formula & space group & method & remark & result \\
\hline
SrPdP & P-6m2 & GGA-PBEsol & without LO-TO splitting & highest Γ-point phonon frequency 309 cm⁻¹ \\
hexagonal Zn$_{3}$Pt$_{2}$Sr & #191 & r2SCAN meta-GGA & - & formation enthalpy -0.7 eV/atom \\